Computed values

[r2SCAN+rVV10] α-cristobalite SiO2(101) with 4.9 single silanols per nm², band of the torsion of OH bonded to Sn (one mode per cell) at the reacting site before the step Sn-O-H* + HfCl4 → Sn-O-HfCl3* + HCl (earlier: SnCl4 binds at O-H and loses Cl as HCl, then H2O replaces the grafted group's Cl with OH, releasing HCl (three times)), 1.6 nm² cell (remark: not checked against measurements; less sure, as it couples to atoms that were held): out-of-plane IR intensity per cell = 8.8 km/mol